[HISS] H interstitial near the nitrided SiO₂–4H-SiC(11-20) interface, 4.9 Å inside a-SiO₂ from interface 2, coordinated by 1 O (q = +1) or 1 Si (q = -1) (remark: one site in one model; shallow levels aren't counted; its depth differs with its charge): equilibrium defect charge at E_F − E_V = 0, referenced to the 4H-SiC valence band = 1 e, stable defect charge in the n-type limit (E_F = E_CBM) of 4H-SiC = -1 e
[r²SCAN] C_Si near the 4H-SiC(0001)/Al₂O₃ interface, 3-C, 1-O bonded site 1.0 Å into 4H-SiC from interface 1, Si face (0001) against Al₂O₃ (remark: one site in one model; shallow levels aren't counted; includes a wider rearrangement of the stack): equilibrium defect charge at E_F − E_V = 0, referenced to the 4H-SiC valence band = 0.00 e, stable defect charge in the n-type limit (E_F = E_CBM) of 4H-SiC = -2 e